Computed values

When FeTi2O2(PO4)2 (P21/c) is calculated with r²SCAN+U shifted to the HSE06 gap, the theoretical E_onset − Eg is 0.09 eV, the lowest photon energy with direct absorption coefficient α_dir ≥ 10 μm⁻¹ is 4.15 eV, the direct-transition absorption coefficient α(589 nm) is 0.00 per μm and the limiting efficiency of a 0.5-micrometre-thick solar cell based on the direct absorption spectrum is 7.3 %.
When CuVP2S6 (P1) is calculated with r²SCAN+rVV10 shifted to the HSE06 gap, the theoretical E_onset − Eg is 0.14 eV, the lowest photon energy with direct absorption coefficient α_dir ≥ 10 μm⁻¹ is 2.33 eV, the direct-transition absorption coefficient α(589 nm) is 4.5 per μm and the limiting efficiency of a 0.5-micrometre-thick solar cell based on the direct absorption spectrum is 20.0 %.
We ran r²SCAN shifted to the HSE06 gap on LiAgS (Fddd) and found that its theoretical E_onset − Eg is 0.55 eV, its lowest photon energy with direct absorption coefficient α_dir ≥ 10 μm⁻¹ is 3.66 eV, its direct-transition absorption coefficient α(589 nm) is 0.00 per μm and its limiting efficiency of a 0.5-micrometre-thick solar cell based on the direct absorption spectrum is 7.1 %.
We ran r²SCAN+U shifted to the HSE06 gap on Ba4MnRuO8 (Cmmm) and found that its theoretical E_onset − Eg is 0.12 eV, its lowest photon energy with direct absorption coefficient α_dir ≥ 10 μm⁻¹ is 2.79 eV, its direct-transition absorption coefficient α(589 nm) is 1.1 per μm and its limiting efficiency of a 0.5-micrometre-thick solar cell based on the direct absorption spectrum is 15.4 %.